compound  case  functional  remark  result
amorphous SiO2 surface carrying 4.1 × 10¹⁴ OH/cm²  band of the O-H stretch of hydrogen-bonded OH bonded to Si (the lower in wavenumber of 2 such; one mode per cell) at the reacting site before the step O-H* + O-Hf(OH)3* → (O)2Hf(OH)2* + H2O (earlier: HfCl4 binds at O-H and loses Cl as HCl, then H2O replaces the grafted group's Cl with OH, releasing HCl (three times)), lateral cell size 1.5 nm²  r2SCAN+rVV10  one small patch, and a learned potential made the glass  mean internuclear distance r of the bonds taking part in the stretch 0.995 Å; k_∥ (Cartesian, interatomic, along the bond) 34.7 eV/Å²; H···O hydrogen-bond length 1.64 Å
aminated m-HfO2(001) (bridging NH2: 3.8 nm⁻², bridging OH: 3.8 nm⁻²)  band of the N-H stretch of weakly hydrogen-bonded NH bonded to two Hf and Si (one mode per cell) at the reacting site after the step N-H* + SiMe3(NMe2) → N-SiMe3* + HNMe2, lateral cell size 1.1 nm²  r2SCAN+rVV10  the product may have lower forms  mean internuclear distance r of the bonds taking part in the stretch 1.023 Å; k_∥ (Cartesian, interatomic, along the bond) 37.8 eV/Å²; H···O hydrogen-bond length 2.33 Å
bare (110)-oriented Mo  band of the symmetric C-H stretch of CH3 bonded to three Mo (one mode per cell) at the reacting site after the step AlMe3 → AlMe2* + Me*, lateral cell size 1.1 nm²  r2SCAN+rVV10  the product may have lower forms  mean internuclear distance r of the bonds taking part in the stretch 1.119 Å; k_∥ (Cartesian, interatomic, along the bond) 24.0 eV/Å²
amorphous InGaZnO4 with 6.9 OH per nm²  band of the Al-O stretch of OH bonded to Al and In (mixed with the Al-O stretch of OH bonded to Al and Zn; one mode per cell) at the reacting site after the step O-AlCl2* + H2O → O-AlCl(OH)* + HCl (earlier: AlCl3 monomer binds at O-H and loses Cl as HCl), 1.2 nm² cell  PBEsol  one small patch, and a learned potential made the glass; the product may have lower forms  mean internuclear distance r of the bonds taking part in the stretch 1.802 Å
β-Si3N4(0001) with 6.0 NH2/nm² and 6.0 NH/nm²  band of the Si-N stretch of NH2 bonded to Si (mixed with the motion of the slab's own bonds; rock of NH2 bonded to Si; 7 modes per cell) at the reacting site after the step N-MoF5* + N2H4 → N-MoF4(NHNH2)* + HF (earlier: MoF6 binds at N-H and loses F as HF; one surface proton had also moved), lateral cell size 1.5 nm²  rev-vdW-DF2  the product may have lower forms  mean internuclear distance r of the bonds taking part in the stretch 1.725 Å
hydroxylated bixbyite In2O3(111) slab carrying 3.4 bridge-bonded OH per nm²  band of the In-O stretch of O bonded to In and Mo (mixed with the Mo-Cl stretch of Cl bonded to Mo; one mode per cell) at the reacting site after the step O-H* + MoO2Cl2 → O-MoO2Cl* + HCl, lateral cell size 1.8 nm²  rev-vdW-DF2  the product may have lower forms  mean internuclear distance r of the bonds taking part in the stretch 2.346 Å
bare (0001)-oriented Ru  band of the C-H stretch of CH bonded to two C, Pt and Ru (4 modes per cell) at the reacting site after the step Pt(MeCp)Me3 → C9H15Pt* + H* (Pt(MeCp)Me3 dissociates at a C-H bond of the ring's methyl), lateral cell size 1.0 nm²  r2SCAN+rVV10  the product may have lower forms  mean internuclear distance r of the bonds taking part in the stretch 1.084 Å; k_∥ (Cartesian, interatomic, along the bond) 32.8 eV/Å²
Si0.5Ge0.5(100) with OH on the Si atom and H on the Ge atom of every dimer, alternating sides along the row  band of the antisymmetric Mo-O stretch of O bonded to Mo (one mode per cell) at the reacting site after the step O-H* + MoO2Cl2 → O-MoO2Cl* + HCl, lateral cell size 1.2 nm²  r2SCAN+rVV10  one random arrangement of the alloy; the product may have lower forms  mean internuclear distance r of the bonds taking part in the stretch 1.698 Å; k_∥ (Cartesian, interatomic, along the bond) 46.3 eV/Å²